YScO3 (yttrium scandate) [P6_3/mmc] / PBE / cell parameter a: 3.576 Å / c: 12.36 Å / mass density: 4.412 g/cm3 / mean distance to the closest neighbouring atom: 2.114 Å / shortest O–neighbor distance in the first coordination shell: 2.065 Å / maximum distance from O to its first-shell neighbors: 2.303 Å [experiment: YScO3 (perovskite, Pnma): density 4.931 g/cm³ (from unit-cell volume)]
Mn3CaSi4O12 [Im-3] / PBE+U / cell parameter a: 7.128 Å